We ran r2SCAN+D4 on tetragonal Mg2Zn3Se5 in I-4m2, No. 119 and found that its calculated VBM–CBM gap is 2.3 eV.
When orthorhombic Au2MnZrSe4 in Fmm2, No. 42 is calculated with HSE06, the calculated VBM–CBM gap is 1.6 eV.
We ran revTPSS on LaIn2 in Imma and found that its calculated VBM–CBM gap is 0.0 eV.
We ran r²SCAN on tetragonal FeRuCuAl3 in I4/mmm, No. 139 and found that its calculated VBM–CBM gap is 0.0 eV.
We ran HSE06 on rhombohedral InGaPSb in R3m, No. 160 (+3.6% strain along [0001], no Poisson relaxation) and found that its calculated VBM–CBM gap is 0.0 eV.
When trigonal Ga3Al3P2Sb4 in P3m1, No. 156 is calculated with HSE06, the calculated VBM–CBM gap is 0.0 eV.
When SnGeSi6 in Pm (+1.5% shear strain between [100] and [001]) is calculated with LC-ωPBE, the calculated VBM–CBM gap is 4.7 eV.
We ran AK13 on orthorhombic RbCN in Pmmn, No. 59 (same cell size and shape as KCN) and found that its calculated VBM–CBM gap is 6.3 eV.
We ran HSE06 on Ti3ZnO in P63/mmc and found that its calculated VBM–CBM gap is 0.0 eV.
When trigonal HfVW in P3m1, No. 156 is calculated with HSE06, the calculated VBM–CBM gap is 0.0 eV.
When CsZnAs in C2/m is calculated with HSE06, the calculated VBM–CBM gap is 1.7 eV.
When tetragonal magnesium boron nitride (Mg3BN3) in P4/mmm, No. 123 (-3% equibiaxial strain in (001), other strain components zero) is calculated with N12-SX, the calculated VBM–CBM gap is 1.7 eV.
We ran vdW-DF2 on triclinic CdSc2SeTe3 in P1, No. 1 and found that its calculated VBM–CBM gap is 1.3 eV.
We ran GGA-PBEsol on monoclinic NbAsP in C2/m, No. 12 and found that its calculated VBM–CBM gap is 0.0 eV.
When TiO3 in P6322 (on the lattice of IrO3) is calculated with r²SCAN, the calculated VBM–CBM gap is 0.0 eV.
When monoclinic Ba8P4SO in C2/m, No. 12 is calculated with HSE06, the calculated VBM–CBM gap is 1.7 eV.
When LaPdMnGe2 in I-4m2 (-1% biaxial strain in the (110) plane) is calculated with LDA, the calculated VBM–CBM gap is 0.0 eV.
We ran HSE06 on BaGeAs2O8 in C2/m (+0.5% biaxial strain in the (001) plane) and found that its calculated VBM–CBM gap is 5.1 eV.
We ran mBJ on SrZnTeO5 in C2/c and found that its calculated VBM–CBM gap is 3.6 eV.
We ran evGW0@r2SCAN on monoclinic Ca6S5Se in C2/m, No. 12 (-3% strain along [100], no Poisson relaxation) and found that its calculated VBM–CBM gap is 4.2 eV.
When rhombohedral Rb3CrO3F3 in R3, No. 146 is calculated with HSE06, the calculated VBM–CBM gap is 4.1 eV.
We ran HISS on tetragonal ScHf2Cu3 in P4/mmm, No. 123 (same cell size and shape as ScHf2Rh3) and found that its calculated VBM–CBM gap is 0.0 eV.
When tetragonal BeAl2Se4 in I-4, No. 82 is calculated with r2SCANh, the calculated VBM–CBM gap is 3.5 eV.
When downeyite (selenium(IV) oxide) is calculated with LDA, the calculated VBM–CBM gap is 3.2 eV.
When cubic potassium hexafluoroplatinate(IV) (K2PtF6) in Fm-3m, No. 225 is calculated with HSE06, the calculated VBM–CBM gap is 5.0 eV.
We ran GGA-PBEsol on stannite Ag2CdSnSe4 (+4.5% (110) biaxial strain) and found that its calculated VBM–CBM gap is 0.0 eV.
When rhombohedral Cd3SnSeTe3 in R3m, No. 160 (same cell size and shape as Cd3ZnSeTe3) is calculated with optB86b-vdW, the calculated VBM–CBM gap is 0.2 eV.
We ran HSE06 on Ga2Al2PSb3 in Pmm2 (on the lattice of Ga2Al2PAs3) and found that its calculated VBM–CBM gap is 0.7 eV.
When monoclinic Mo3Pt in P2/m, No. 10 is calculated with HSEsol, the calculated VBM–CBM gap is 0.0 eV. Experiment gives Mo3Pt (phase not stated) a band gap of 0 eV (a metal, no gap).
When monoclinic In3AlNP3 in Cm, No. 8 is calculated with r2SCAN+D3(BJ)-ATM, the calculated VBM–CBM gap is 0.0 eV.
When orthorhombic silicon dioxide (SiO2) in Ibam, No. 72 is calculated with r2SCAN+D3(BJ), the calculated VBM–CBM gap is 6.5 eV. Measurements on SiO2 (phase not stated) find a band gap of 9.0 eV (indirect).
We ran HSE12 on hexagonal Hf2CSi in P6_3/mmc, No. 194 and found that its calculated VBM–CBM gap is 0.0 eV.